Simulation summary

HISS predicts that a tetragonal Al3 Ga2 Sb5(100) slab (I-4m2) (6.5 Å slab) has a computed Eg^dir of 1.218 eV. r²SCAN gives an orthorhombic Al2 As3 In3 P2(100) slab (Imm2) (4.1 Å slab) a computed Eg^dir of 2.095 eV.